Calculated properties

We ran r²SCAN+rVV10 on the reaction O-AlCl2* + H2O → O-AlCl(OH)* + HCl (co-reactant's ligand exchange; following O-H* + AlCl3 → O-AlCl2* + HCl; the grafted Al is bonded to one O and one OH of the surface) on OH-terminated α-cristobalite SiO2(101), 4.9 single SiOH/nm² (1.63 nm² simulation cell) and found that its R(H-Cl) in the transition-state geometry, new bond is 1.82 angstrom, its R(Al-O) in the transition-state geometry, new bond is 1.84 angstrom, its transition-state interatomic distance of the O–H bond broken in the reaction is 1.03 angstrom, its transition-state interatomic distance of the Al–Cl bond broken in the reaction is 2.92 angstrom and its lower bound on ν‡ (imaginary mode, absolute value) is 136 1/cm.